r2SCAN gives ZrPd6Ga (space group Amm2) (+1.5% biaxial strain in the (001) plane, other dimensions held) a density of states within about 0.4 eV of the Fermi level of 0.405 states/eV per atom, an energy relative to the unstrained cell of 8.226 meV/atom and a mean in-plane stress, positive in tension of 5.516 GPa. PBEsol gives Ca₈CuNi₃ (space group Pm) a density of states within about 0.4 eV of the Fermi level of 0.766 states/eV per atom. BEEF-vdW gives La2NiAs (space group Pnma) a density of states within about 0.4 eV of the Fermi level of 0.839 states/eV per atom. PBEsol predicts that CaZn₇O₁₂ (space group Im3̄) has a density of states within about 0.4 eV of the Fermi level of 0.838 states/eV per atom. vdW-DF-cx gives Ti₂Ag (space group Fmmm) a density of states within about 0.4 eV of the Fermi level of 0.800 states/eV per atom. rev-vdW-DF2 predicts that Zr₃W₃C₅ (space group Cm) ((001) biaxial strain, ε = -2%) has a density of states within about 0.4 eV of the Fermi level of 0.364 states/eV per atom, an energy relative to the unstrained cell of 14.54 meV/atom and a mean in-plane stress, positive in tension of -9.503 GPa. WC gives Cu2MnSbS4 (space group Fmm2) (spins 120° spiral) a density of states within about 0.4 eV of the Fermi level of 0.425 states/eV per atom and a largest spin moment on one atom of 3.394 μB. HISS predicts that Ru₄Rh₂NiAl₇ (space group C2/m) (external pressure of 3 GPa) has a density of states within about 0.4 eV of the Fermi level of 0.181 states/eV per atom.